Calculated properties

reaction Al(MeCp)Cl2* → Al(MeCp)Cl* + Cl* on Al-terminated D023-ZrAl3(110) by r2SCAN+rVV10//rev-vdW-DF2 (remark: the same calculation in rev-vdW-DF2 missed its lab check) -> barrier height from the adsorbed reactant to the transition state 0.10 eV, transition-state energy referenced to the vapor-phase reactant -2.27 eV
adsorption of NF₃ on bare hexagonal La₂O₃(0001), coverage 0.83 per nm², reacted: split into NO (with O from the surface, on La and O) and 3 × F (on La), 3 F-N bonds opened by r2SCAN+rVV10 (remark: not checked against measurements; other products may be lower) -> reactive chemisorption energy, gas-phase reference (negative = exothermic) -6.75 eV
tetragonal ordered Ga₀.₅Al₀.₅Sb in P4̄m2, tetragonal, Clᵢ defect, ordered alloy, chemical potentials referenced to the elemental phases by rev-vdW-DF2 with HSE06 band edges (remark: a lower state may be missing; not checked against measurements) -> defect formation enthalpy with the Fermi energy at midgap 0.28 eV, favoured charge state with the Fermi energy at the middle of the band gap -1 e
third transition state of NH₃-aided water attack on the silicon nitride model cluster Si(NHSiH₃)₂(NH₂)-NH₂ in aqueous solution (Si–N cleavage pathway), 3 further explicit waters, etchant at 1 mol/L, associative path; at this point: Si-N breaks by ωB97M-V/SMD//B3LYP-D4 -> Si–N(leaving group) Wiberg bond index 0.19, IAO atomic charge at the Si centre 1.74 e, net atomic charge of the leaving N from IAO population analysis -0.81 e